ordered ZnTe0.5Se0.5(10-10) surface [P3m1] by r2SCAN+rVV10 => surface energy per unit area 0.40 J m-2
Sr3Ir(031) surface [Pnma] by r2SCAN+rVV10 => surface energy per unit area 0.52 J m-2
ZrNiGe2(112) surface [P4/nmm] by r²SCAN => surface energy per unit area 1.62 J m-2
Ir3InGa2(01-11) surface [P-3m1] by r²SCAN => surface energy per unit area 1.14 J m-2
Ti3N2(11-26) surface [R-3c] by r²SCAN => surface energy per unit area 2.46 J m-2
ordered Zr0.9375Ti0.0625O2(1-31) surface [P1] by r²SCAN => surface energy per unit area 1.33 J m-2
BaSe2S(10-1) surface [P21] by r²SCAN => surface energy per unit area 0.35 J m-2
NbP [I41md], (110) surface by r²SCAN => surface energy per unit area 2.30 J m-2